Simulation summary

At the ωB97X-D3(BJ) level, gaseous NbF2⁺ (triplet, cation of: niobium difluoride) shows a distance from central Nb to ligand F of 1.818 Å and a F–Nb–F interatomic angle of 146 °.